DFT results

Within r²SCAN, C interstitial at the asymmetric 64° (8 -9 1 12)/(3 2 -5 -18) grain boundary in hcp Ru (106 sites prescreened with a machine-learned potential, this one at rank 1 from the most stable, 0.8 solute atoms per square nanometre) is found to have a nearest-neighbour C–Ru spacing (minimum) of 2.04 Å, a q_Bader(C solute) of -0.80 e and a carbon solute atomic volume from Voronoi tessellation of 10.3 Å3.